Computed values

We ran a mean-field microkinetic model on optB88-vdW//rev-vdW-DF2 (worse than guessing on published processes) on thermal ALD of Pt on Pt(111) from Pt(CH3)2(cod), then H2O2 (doses: 10 Pa for 2 s then 100 Pa for 10 s, with 5 s purges, cod: 1,5-cyclooctadiene) (remark: this model missed its lab check; the precursor already loosens a ligand as it lands; the model has no sink for the precursor's carbon, so any that stays limits growth; saturation is unsure, as dense layers rebuild the surface; self-limited growth, with solid C favoured) and found that its net Pt GPC at 200 °C is 0.94 atoms/nm².